crystal, case, functional, remark, principal ¹¹B hyperfine value (smallest in size) [MHz], principal ¹¹B hyperfine value (middle in size) [MHz], principal ¹¹B hyperfine value (largest in size) [MHz], core-polarization part of the isotropic ¹¹B hyperfine coupling [MHz]
cubic BN, "O_N–V_B complex, charge 0, spin 1, about C3v symmetry, nucleus: B with 4 N at 1.56 Å, 2.89 Å from the atom with the most spin, mean of 3 alike", hybrid DFT (HSE06), in a test radical the isotropic part was over 25% off the all-electron value, -0.27, -1.32, -1.52, 0.11